Calculated properties

When a neutral O vacancy (4-fold site) in Mn2V2O7 (P-1) (66-atom cell) is calculated with r2SCAN, the average outward displacement of the defect's nearest neighbors is 0.197 angstrom and the maximum change in position of a host atom is 0.675 angstrom. We ran BEEF-vdW on the point defect Cu_Nb in rock-salt columbium carbide (1 out of 16) and found that its N(E) within ~0.4 eV of E_F is 0.415 states/eV per atom. We ran SevenNet-l3i5 (machine-learned potential) on the point defect Be_Zn in chalcopyrite zinc tin antimonide (1 out of 8) and found that its substitutional energy is 0.53 eV. We ran HISS on a (100)-oriented film of Cd2HgTe3 (t_film ≈ 14 Å, surface ∥ parent {11-20}_hex, S replacing the outermost Te) and found that its E_vac − E_VBM is 6.16 eV. When a neutral Ta-on-Mo antisite in TaMoS2Se2 (Pmc21) (24-atom cell, from the pure elements) is calculated with HSE06+D3(BJ) (remark: doubtful: it includes the strain energy of another functional's geometry), the formation energy is -0.78 eV. When the point defect V_Au⁰ (next to 4 Au and 2 Sn) in Ca2Au8Sn (P-1) (33-atom supercell) is calculated with HSE06, the N(E) within ~0.4 eV of E_F is 0.277 states/eV per atom. When AgBrCl (P21/m) is calculated with r2SCAN+D4, the average volume per atom is 26.0 Å^3/atom. We ran r2SCAN on Ag3I2ClBr6 (C2/m) and found that its density is 4.920 g/cm^3, its average nearest-neighbor distance ⟨d_NN⟩ is 2.692 angstrom, its a-axis length is 7.505 angstrom, its lattice parameter b is 12.46 angstrom, its c is 7.902 angstrom and its cell angle beta (conventional cell) is 94.01 degrees.